Simulation summary

crystal, symmetry, system, theory, remark, result
Co1 Fe1 Sc2, P4/mmm, -, DFT-LDA, -, electronic DOS in a window of about ±0.2 eV centered on the Fermi energy 1.008 states/eV per atom; average band velocity magnitude at E_F 2.716 10⁵ m/s; spin polarization ratio near the Fermi energy -51.26 %; maximum local spin moment 0.548 Bohr magnetons
Cu3 Ga2 Sb1, P4/mmm, -, WC, -, electronic DOS in a window of about ±0.2 eV centered on the Fermi energy 0.408 states/eV per atom
Ga1 Re5, Cmmm, -, DFT-LDA, -, electronic DOS in a window of about ±0.2 eV centered on the Fermi energy 0.955 states/eV per atom
Mn1 Pb2 Te4, R-3m, -, v2-sregTM, -, electronic DOS in a window of about ±0.2 eV centered on the Fermi energy 0.483 states/eV per atom; spin polarization ratio near the Fermi energy 55.54 %; maximum local spin moment 3.820 Bohr magnetons
MnAu2Ag6, P-1, -, GGA-PBEsol, -, electronic DOS in a window of about ±0.2 eV centered on the Fermi energy 0.350 states/eV per atom; spin polarization ratio near the Fermi energy -19.67 %; polycrystalline shear modulus in the Voigt-Reuss-Hill approximation 36.11 GPa; Young's modulus (Voigt–Reuss–Hill average) 99.10 GPa; maximum local spin moment 4.086 Bohr magnetons; Poisson's ratio (Voigt–Reuss–Hill average) 0.372
LaErCu2Si2, P-3m1, -, r²SCAN, -, electronic DOS in a window of about ±0.2 eV centered on the Fermi energy 1.009 states/eV per atom; spin polarization ratio near the Fermi energy -72.56 %; maximum local spin moment 2.851 Bohr magnetons
Cu1 Ge6 Pt3, R-3m, uniaxial [0001] strain of +1%, r²SCAN, -, electronic DOS in a window of about ±0.2 eV centered on the Fermi energy 0.315 states/eV per atom; elastic strain energy 0.845 meV atom⁻¹; uniaxial normal stress (compression negative) 1.661 GPa
Sr2Cu2HgO2Se2, I4/mmm, -, WC, -, electronic DOS in a window of about ±0.2 eV centered on the Fermi energy 0.055 states/eV per atom
Co5 Cu1, Cmmm, -, HISS, -, electronic DOS in a window of about ±0.2 eV centered on the Fermi energy 0.264 states/eV per atom; spin polarization ratio near the Fermi energy -27.06 %; maximum local spin moment 2.308 Bohr magnetons
Cd5 S3 Se2, Immm, strained +2.25% in shear between [001] and [100], vdW-DF-cx, -, electronic DOS in a window of about ±0.2 eV centered on the Fermi energy 0.197 states/eV per atom
Ir1 Sc2 Zn1, Fm-3m, -, r²SCAN, -, electronic DOS in a window of about ±0.2 eV centered on the Fermi energy 0.509 states/eV per atom; average band velocity magnitude at E_F 5.518 10⁵ m/s
CuPt-ordered In2AsSb, -, at 2 GPa, rMS-RPBEl, -, electronic DOS in a window of about ±0.2 eV centered on the Fermi energy 0.032 states/eV per atom
Lu1 Mn2 Sn2, I4/mmm, (100)-plane biaxial strain: -1.5%, r²SCAN, not the ground state, electronic DOS in a window of about ±0.2 eV centered on the Fermi energy 0.646 states/eV per atom; maximum local spin moment 3.602 Bohr magnetons
famatinite-type Cu3SbSe4, -, -, BLYP, -, electronic DOS in a window of about ±0.2 eV centered on the Fermi energy 0.309 states/eV per atom
Ag3 Mo4, Fmmm, -, vdW-DF2, -, electronic DOS in a window of about ±0.2 eV centered on the Fermi energy 0.778 states/eV per atom
Ca2 Ir3 Pb1, R-3m, -, HSE, -, electronic DOS in a window of about ±0.2 eV centered on the Fermi energy 0.495 states/eV per atom
Ir1 Mo1 Nb1 Ru1, F-43m, -, r²SCAN, -, electronic DOS in a window of about ±0.2 eV centered on the Fermi energy 1.225 states/eV per atom; average band velocity magnitude at E_F 3.708 10⁵ m/s; spin polarization ratio near the Fermi energy -16.95 %; maximum local spin moment 0.892 Bohr magnetons
Al3 Ni1 Pd2 Zr3, P-62m, uniaxial [11-20] strain of -0.5%, r²SCAN, -, electronic DOS in a window of about ±0.2 eV centered on the Fermi energy 0.413 states/eV per atom; elastic strain energy 0.275 meV atom⁻¹; uniaxial normal stress (compression negative) -0.630 GPa
Ge1 Pd7, Fm-3m, -, rSCAN, -, electronic DOS in a window of about ±0.2 eV centered on the Fermi energy 1.237 states/eV per atom
B4 Co2 Ta1, Immm, -, HSE, -, electronic DOS in a window of about ±0.2 eV centered on the Fermi energy 0.193 states/eV per atom; polycrystalline shear modulus in the Voigt-Reuss-Hill approximation 229.2 GPa; Young's modulus (Voigt–Reuss–Hill average) 557.0 GPa; Poisson's ratio (Voigt–Reuss–Hill average) 0.215; longitudinal wave speed c_L in a polycrystal 8.010 km s⁻¹; polycrystalline transverse sound velocity 4.827 km s⁻¹
TiPdGe, P-62m, +2% uniaxial strain along [1-100], WC, -, electronic DOS in a window of about ±0.2 eV centered on the Fermi energy 0.500 states/eV per atom
Li1 O6 Ru1 Sr2, I4/m, -, r²SCAN, -, electronic DOS in a window of about ±0.2 eV centered on the Fermi energy 0.370 states/eV per atom; spin polarization ratio near the Fermi energy 93.96 %; polycrystalline shear modulus in the Voigt-Reuss-Hill approximation 38.25 GPa; Young's modulus (Voigt–Reuss–Hill average) 101.8 GPa; C11 179.8 GPa; C12 48.56 GPa
Eu1 O6 Sr1 Ti2, I-42m, (001)-plane biaxial strain: +1.5%, GGA-PBEsol, -, electronic DOS in a window of about ±0.2 eV centered on the Fermi energy 1.097 states/eV per atom; spin polarization ratio near the Fermi energy 87.29 %; maximum local spin moment 6.440 Bohr magnetons; elastic strain energy 4.908 meV atom⁻¹; average of the two in-plane principal stresses (tension taken as positive) 4.704 GPa
NbO (niobium monoxide), Pm-3m, strained +6.75% in shear between [001] and [110], AM05, -, electronic DOS in a window of about ±0.2 eV centered on the Fermi energy 0.408 states/eV per atom; elastic strain energy 19.62 meV atom⁻¹; shear stress 7.423 GPa